DFT results

Calculations on a tetragonal IrMnSrP2(100) slab (space group I-4m2) (5.9 Å thick layer) with r2SCAN (remark: doubtful) yield a work function of 3.7 eV. Calculations on GaAl2B2P3N2 (space group Imm2) with r2SCAN yield a mean distance from P to its nearest neighbour of 1.950 Å. Calculations on the (110) surface of Y3Rh2In (space group P4/mmm) (7.2 Å film) with PET-MAD-S 1.6 (machine-learned potential) yield a surface energy of 1.2 J/m². Calculations on the point defect W_{Nb} (site 2 of 2) in trigonal Mo3Nb2HfN6 (space group P312) (on 1 of 6 sublattice sites) with optB88-vdW (remark: doubtful: it includes the strain energy of another functional's geometry) yield a substitution energy of 1.5 eV. With BEEF-vdW, we obtain for the point defect V_{Cu}× in rhombohedral GaZn2CuSe4 (space group R3m) (relative to the pure elements, supercell of 32 atoms) (remark: doubtful: it includes the strain energy of another functional's geometry) a defect formation energy of 0.2 eV. With PBEsol, we obtain for the point defect Co_{Fe} (4-fold site) in β-H3Fe2O3Cl (on 1 of 8 sublattice sites) a density of states within about 0.4 eV of the Fermi level of 0.520 states/eV per atom, a spin polarisation near the Fermi level of -96.05 %, a net spin moment of the cell of 31 μB and a largest spin moment on one atom of 3.611 μB. Calculations on monoclinic ordered In0.6Al0.4P0.8As0.2 (space group C2) with PBEsol yield a hole mass (harmonic mean over directions) of 0.212 m_e, a shear modulus (Hill average) of 36.11 GPa, a Young's modulus (Hill average) of 92.80 GPa, a Poisson's ratio (Hill average) of 0.285 and a Vickers hardness (empirical estimate) of 5.453 GPa. Calculations on a tetragonal Ga3Rh(100) slab (space group P42/mnm) (16.2 Å thick layer) with N12 (remark: doubtful: it includes the strain energy of another functional's geometry) yield a surface energy of 1.5 J/m². With PBEsol, we obtain for tetragonal Rh8Cr (space group I4/mmm) (remark: without LO-TO splitting) a top optical phonon of 257 cm⁻¹. Calculations on the point defect Na_{Rb} in monoclinic EuRbAsS3 (space group P21/c) (on 1 of 4 sublattice sites) with PBEsol yield a net spin moment of the cell of 28 μB and a largest spin moment on one atom of 6.782 μB. Calculations on a tetragonal CrHf2N3(001) slab (space group I4/mmm) (13.1 Å thick layer) with HSE06 yield a density of states within about 0.2 eV of the Fermi level of 0.176 states/eV per atom, a spin polarisation near the Fermi level of 0.42 % and a largest spin moment on one atom of 3.075 μB. With AM05, we obtain for monoclinic VTiNb2S6O2 (space group C2/m) a density of states within about 0.4 eV of the Fermi level of 0.442 states/eV per atom, a spin polarisation near the Fermi level of 46.08 % and a largest spin moment on one atom of 1.726 μB. Calculations on La4B2O3N2 (space group Cm) with SevenNet-l3i5 (machine-learned potential) yield a volume of 15 Å³ per atom. Calculations on a (100)-cut slab of Sn2NiAuBa (approximately 9 Å thick, indexed in the ordered unit cell, with In on the outermost Sn sites) with PBEsol yield a work function of 3.5 eV. With DD-r2SCANH, we obtain for the point defect Ag_{Mo} in molybdite (MoO3) (dopant: Ag, 12.5%) a calculated gap between filled and empty levels of 1.588 eV, a net spin moment of the cell of 3 μB and a largest spin moment on one atom of 1.021 μB. Calculations on orthorhombic NiCoTi2Ge2 (space group Pmc21) with PBEsol yield an energy of formation of -0.7 eV per atom. With MACE-MPA-0 (machine-learned potential), we obtain for trigonal W2Ta5CN6 (space group P3m1) an elastic constant C44 of 89.74 GPa and a Poisson's ratio (Hill average) of 0.338. With HSE06, we obtain for a tetragonal TlHgCl(100) slab (space group P4/nmm) (6.5 Å thick layer) (remark: doubtful: it includes the strain energy of another functional's geometry) a surface energy of 0.1 J/m². With r2SCAN, we obtain for a trigonal PtSrBa(11-20) slab (space group P3m1) (11.0 Å thick layer) a mean distance to the nearest neighbour of 2.974 Å, a distance between the film's outermost nuclei of 9.073 Å and a shortest distance between two atoms of 2.915 Å. With SevenNet-l3i5 (machine-learned potential), we obtain for monoclinic Al3Zn6Sr3SiGe2 (space group C2) a volume of 20 Å³ per atom. Calculations on the point defect V_{Ge}× (site 5 of 6) in monoclinic Ge6S3SeTe2 (space group Pm) (relative to the pure elements, supercell of 24 atoms) with HSE06 (remark: doubtful: it includes the strain energy of another functional's geometry) yield a defect formation energy of 0.0 eV. Calculations on a neutral W vacancy (next to 8 W) in W3Mo (space group Fm-3m) (32-atom cell) with r2SCAN (remark: doubtful) yield a density of states within about 0.4 eV of the Fermi level of 0.423 states/eV per atom. With PBEsol, we obtain for a tetragonal AlRh2Ta(100) slab (space group I4/mmm) (4.0 Å thick layer) a density of states within about 0.2 eV of the Fermi level of 1.180 states/eV per atom. Calculations on orthorhombic Mo3TiSe6Te2 (space group Imm2) with r2SCAN+D3(BJ) yield a lattice constant a of 3.391 Å, a lattice constant b of 26.35 Å and a lattice constant c of 5.917 Å.